Simulation summary

(010) Li4CuNCl2 surface (Immm, no. 71), film thickness 14.7 Å | HISS | calculated smallest direct gap 2.085 eV
(100) PtSiS surface (Pca21, no. 29), film thickness 11.5 Å | EV93 | electron affinity 4.33 eV